Calculated properties

[HSE06 on r2SCAN geometries] amorphous In-Ga-Zn oxide (In:Ga:Zn = 5:1:3), In atom (bonded to 6 O at 2.09 to 2.37 Å), defect-free, quenched sample 4 (remark: such values missed their lab check, which had only other elements; a learned potential made the glass): ¹¹⁵In quadrupolar coupling constant C_Q = 242 MHz
[r²SCAN] a-InGaZnO4 obtained at a quenching rate of 3 K ps⁻¹, In atom (bonded to 4 O; to 5 O without the defect; 2.29 Å from the defect) at an O vacancy (charge +2; the missing O was bonded to 3 In; nearest metals In at 2.2 Å, In at 2.3 Å, In at 2.4 Å, Zn at 2.8 Å and Ga at 3.4 Å) (remark: such values missed their lab check, which had only other elements; a learned potential made the glass; includes a lasting rearrangement of the glass; the sign means little, as η is near 1): ¹¹⁵In quadrupolar coupling constant C_Q = 190 MHz, electric-field-gradient (EFG) asymmetry η = 0.96